Task: estimate the r2SCAN on HSE06 geometries result for the Fe interstitial in gallium mononitride (charge +2, spin 2, about Cs symmetry, nucleus: Ga with 4 N at 1.93 to 1.98 Å, 4.06 Å from the atom with the most spin, mean of 2 alike) (remark: the isotropic part lacks core polarization; in a test radical the isotropic part was over 25% off the all-electron value).
Answer: isotropic ⁶⁹Ga hyperfine coupling a 26.0 MHz and axial ⁶⁹Ga hyperfine coupling b (A∥ = a + 2b) 1.85 MHz